Computed values

Q: What does r2SCAN give for tetragonal SrGd2Al2O7 in I4/mmm?
A: The mean Bader effective charge QB of Sr is 1.60 e, the mean Bader effective charge QB of Gd is 2.12 e, the mean Bader effective charge QB of Al is 2.59 e and the mean Bader effective charge QB of O is -1.58 e.

Task: estimate the r2SCAN result for triclinic FeNi3Pt in P-1.
Answer: K0 214 GPa

Task: estimate the r2SCAN result for hexagonal Dy3CuGeSe7 in P63.
Answer: heat of formation -1.49 eV per atom

Q: What does r2SCAN give for orthorhombic vanadium diantimonide in Fddd?
A: The heat of formation is -0.04 eV per atom.

Q: What does r²SCAN+rVV10 give for triclinic C15H16ClNO2S in P-1?
A: The effective mass of holes at 6° to the b-axis is 15 m_e and the hole effective mass at 18° from [10−1] is 35 m_e.

Q: What does r2SCAN give for orthorhombic IrPdZn6 in Pmm2 (remark: metallic, and in good metals electrons carry most of the heat)?
A: The Pugh's ratio B/G is 2.98, the compressional wave velocity is 4.43 km s⁻¹, the shear sound velocity is 2.14 km s⁻¹, the mean acoustic wave velocity is 2.40 km s⁻¹, the θ_Debye is 298 K and the minimum phonon thermal conductivity is 0.84 W m-1 K-1.

Task: estimate the r²SCAN+rVV10 result for orthorhombic Cu2At3 in Imm2.
Answer: mean Bader effective charge QB of Cu 0.31 e and mean Bader effective charge QB of At -0.20 e

Q: What does r2SCAN give for orthorhombic Ac2PaSnN5 in Cmc21?
A: The average Bader volume of Ac is 21.6 Å3, the average Bader volume of Pa is 16.6 Å3, the average Bader volume of Sn is 14.0 Å3 and the average Bader volume of N is 15.2 Å3.

Task: estimate the r2SCAN result for KCaIrH6 in F-43m.
Answer: mean Bader effective charge QB of K 0.77 e, mean Bader effective charge QB of Ca 1.59 e, mean Bader effective charge QB of Ir 0.00 e and mean Bader effective charge QB of H -0.39 e

Task: estimate the r2SCAN result for ScMg3Cu4 in P4/mmm.
Answer: absorption cross section per unit volume of a small sphere in water from 400 to 700 nm 22 μm²/μm³ and absorption cross section per unit volume of a small sphere in water from 700 to 1350 nm 3.8 μm²/μm³

Q: What does r2SCAN give for Cu3Sn in Cmcm?
A: The interband contribution to ε2 at 3 eV is 14 and the interband contribution to ε2 at 5 eV is 7.0.

Q: What does r2SCAN give for Sr3Mg4Ga4 in Immm?
A: The heat of formation is -0.35 eV per atom.

Task: estimate the r²SCAN with spin–orbit coupling result for monoclinic Rb2KPb2F7 in C2/m.
Answer: magnitude of the valence-band spin splitting 0.00 meV, valence-band spin-splitting constant 0.00 eV Å, SOC-induced conduction-band spin splitting 0.00 meV and conduction-band spin-splitting coefficient α 0.00 eV Å

Task: estimate the r2SCAN result for orthorhombic Ta3W in Cmcm.
Answer: bare Drude plasma energy 6.90 eV, smallest principal Drude plasma energy ħω_p 6.19 eV, first (lowest) plasmon energy 23.30 eV, −ε′/ε″ (633 nm) 0.04, solar absorptivity of the opaque material 35 % and luminous transmittance T_lum for a 10 nm thin film 30 %

Task: estimate the r2SCAN result for tetragonal Nb5AlSb2 in I4/mcm.
Answer: principal EFG component Vzz at the Al site 0.66 ×10²¹ V/m², EFG asymmetry (Al) 0.00, Al NQCC (absolute value) 2.35 MHz, highest nuclear quadrupole resonance frequency of aluminum 0.705 MHz, principal EFG component Vzz at the Sb site 14.7 ×10²¹ V/m² and EFG asymmetry (Sb) 0.38

Q: What does r2SCAN give for rhombohedral SrMgPdGa in R3m?
A: The dNN(Mg–Pd) is 2.64 Å, the dNN(Mg–Ga) is 2.73 Å and the dNN(Sr–Pd) is 3.01 Å.

Task: estimate the HSE06 result for monoclinic Rb2Ga2O(BO3)2 in P21/c.
Answer: theoretical minimum direct band gap 5.62 eV and theoretical band gap with SOC 5.62 eV

Q: What does r2SCAN give for tetragonal Rb3CmF8 in I4/mmm?
A: The average Bader volume of Rb is 25.3 Å3, the average Bader volume of Cm is 13.9 Å3 and the average Bader volume of F is 15.7 Å3.

Task: estimate the r²SCAN+U+rVV10 result for orthorhombic Rb2VI5Br in Fmm2.
Answer: average Bader volume of Rb 29.6 Å3, average Bader volume of V 11.0 Å3, average Bader volume of I 46.1 Å3 and average Bader volume of Br 37.6 Å3

Task: estimate the r²SCAN+U result for cubic Ba2CaFeO6 in Fm-3m.
Answer: Fermi-level density of states 0.44 per eV per atom

Task: estimate the HSE06 result for ScPSe2S2 in P-1.
Answer: theoretical band gap 2.19 eV

Q: What does r²SCAN+rVV10 give for cubic Cs2EuSnCl6 in Fm-3m?
A: The dNN(Sn–Cl) is 2.78 Å, the dNN(Eu–Cl) is 2.79 Å and the dNN(Cs–Cl) is 3.94 Å.

Q: What does r2SCAN give for rhombohedral Na2TiPoO6 in R3?
A: The principal EFG component Vzz at the Ti site is 1.94 ×10²¹ V/m², the EFG asymmetry (Ti) is 0.00, the Ti NQCC (absolute value) is 11.6 MHz, the highest nuclear quadrupole resonance frequency of titanium is 2.49 MHz, the principal EFG component Vzz at the Po site is 7.02 ×10²¹ V/m² and the EFG asymmetry (Po) is 0.00.

Task: estimate the r²SCAN+rVV10 result for monoclinic Rb3CeU2Se6 in C2/m.
Answer: heat of formation -1.75 eV per atom

Task: estimate the r²SCAN+rVV10 result for FrZnSbTe3 in Cmcm.
Answer: number of electrons in occupied 3d states per Zn atom 10, band center ε_3d − EF of occupied Zn states -7.03 eV, number of electrons in occupied 5s states per Sb atom 1.9, band center ε_5s − EF of occupied Sb states -8.78 eV, number of electrons in occupied 5p states per Sb atom 2.7 and number of electrons in occupied 5s states per Te atom 1.9

Q: What does r2SCAN give for monoclinic Y3CuSi3 in C2/m?
A: The maximum ρλ over the transport axes is 77.9 ×10⁻¹⁶ Ω m².

Task: estimate the r2SCAN result for La2AgAl5 in Cmcm.
Answer: stiffness matrix element C11 107 GPa, stiffness matrix element C12 62.1 GPa, stiffness matrix element C13 49.9 GPa, stiffness matrix element C22 103 GPa, stiffness matrix element C23 30.3 GPa and stiffness matrix element C33 144 GPa

Task: estimate the r2SCAN result for orthorhombic Sc2Pt2Si3 in Cmcm.
Answer: number of electrons in occupied 3d states per Sc atom 2.0, band center ε_3d − EF of occupied Sc states -2.45 eV, number of electrons in occupied 5d states per Pt atom 9.0, band center ε_5d − EF of occupied Pt states -4.60 eV, number of electrons in occupied 3p states per Si atom 3.1 and band center ε_3p − EF of occupied Si states -4.37 eV

Q: What does r2SCAN give for hexagonal ThCu2In in P63/mmc?
A: The Cu NQCC (absolute value) is 6.83 MHz, the highest nuclear quadrupole resonance frequency of copper is 3.41 MHz, the principal EFG component Vzz at the In site is 9.42 ×10²¹ V/m², the EFG asymmetry (In) is 0.00, the In NQCC (absolute value) is 176 MHz and the highest nuclear quadrupole resonance frequency of indium is 29.3 MHz.

Task: estimate the r²SCAN+rVV10 result for monoclinic Na7Al2Sb5 in P21/m.
Answer: valence-band separation Ev1 − Ev2 0.28 eV

Task: estimate the r2SCAN result for orthorhombic Ba2GaGe in Amm2.
Answer: Ba 5d PDOS at EF (states/eV/Ba atom) 0.43, Ga 4s PDOS at EF (states/eV/Ga atom) 0.014, Ga 4p PDOS at EF (states/eV/Ga atom) 0.48, Ge 4s PDOS at EF (states/eV/Ge atom) 0.004 and Ge 4p PDOS at EF (states/eV/Ge atom) 0.14

Task: estimate the r2SCAN result for tetragonal CaAg2Al2 in P4/nmm.
Answer: interband contribution to ε2 at 0.5 eV 87, interband contribution to ε2 at 0.75 eV 43, interband contribution to ε2 at 1 eV 21, interband contribution to ε2 at 1.25 eV 16, interband contribution to ε2 at 1.5 eV 13 and interband contribution to ε2 at 2 eV 12